Calculated properties

underdense amorphous InGaZnO$_{4}$ of density 5.53 g/cm³, In atom (with a share of the trapped electrons; neighbours O at 2.10, 2.17, 2.23 and 2.36 Å; nearest metal In at 2.80 Å; 4.63 Å from the defect) at interstitial H (charge -1; as a hydroxyl; nearest metals Ga at 2.4 Å, In at 2.6 Å, In at 2.8 Å, Ga at 2.8 Å and In at 2.8 Å) by DFT-r2SCAN (remark: a learned potential made the glass; the structure isn't a minimum in HSE06; metals trap two of the electrons, and in HSE06 such forms are almost never as stable as charge +1; includes a lasting rearrangement of the glass) => gain of s electrons in the atom's sphere (relative to the same atom without the defect) 0.11